transition state of the gas-phase reaction CoCp(CO)2 + SiH(OSiH3)3 → CoH(CO)2 + Si(OSiH3)3(cyclo[CHCHCHCHCH]), singlet path; second reactant: a molecular model of a hydride; surface modeled: silica by ωB97X-D3(BJ) (remark: spin-contaminated) => breaking Co–C bond length 2.12 Å, MBO(Co–C) for the breaking bond 1.65, breaking Si–H bond length 1.59 Å, MBO(Si–H) for the breaking bond 0.57, length of the developing cobalt–hydrogen bond 1.66 Å, Mayer bond order (MBO) of the Co–H bond being formed 0.34
zinc-blende InP [F-43m], vacancy of P next to interstitial H, charge +2, C3v symmetry, local vibrational mode: the highest of 2, mainly a stretch of In-H by DFT-r2SCAN => KE(defect H)/KE(mode) 0.99, tilt of the defect H atom's oscillation direction away from ⟨111⟩ 0 °
(101) face of alpha-cristobalite SiO<sub>2</sub> carrying 4.9 hydroxyls per square nanometre as single silanols, N atom (in C8H17FeN2; bonded to 2 C and Fe; accepting an H bond from O; one of 2 alike) of the adsorbed product of the step O-H* + Fe(iPr-amd)2 → O-Fe(iPr-amd)* + HiPr-amd (iPr-amd = N,N'-diisopropylacetamidinato), at a coverage of 0.61/nm² by r²SCAN on r²SCAN+rVV10 geometries (remark: the product may have lower forms; less sure, as electrons probably drifted into a level that the hole pulls down) => net Bader charge of the core-ionized nitrogen atom, core-hole charge included -1.24 e, Bader electrons gained by the adsorbate upon core-hole creation (overestimates the charge transfer) 0.16
indium zinc oxide (amorphous, 1 In per 5 Zn), O atom (bonded to 1 In and 2 Zn; 2.91 Å from the defect) at two interstitial H from a split H2 (charge 0; as one H on metal and a hydroxyl; the metals nearest to either H are Zn at 1.6 Å, Zn at 2.4 Å, Zn at 2.5 Å, In at 2.6 Å and In at 2.7 Å) by HSE06 on r²SCAN geometries (remark: such values missed their lab check; a learned potential made the glass; includes a lasting rearrangement of the glass) => C_Q(¹⁷O) 5.02 MHz